AlN2Sc in No. 164 | rSCAN | computed minimum vertical band gap 1.764 eV
SnO2 in P3221 | PBEsol0 | computed minimum vertical band gap 4.089 eV [experiment: SnO2 (rutile, P42/mnm): band gap = 3.5 eV]